Computed values

formula, space group, case, method, lowest zone-centre optic mode frequency (negative when imaginary) [cm-1]
tetragonal Cs2K2OAt2, I4/mmm, on the lattice of Cs2Rb2OAt2, PBE0, 27.18
monoclinic CuAl2Se3I, Cm, -, PBEsol, 37.17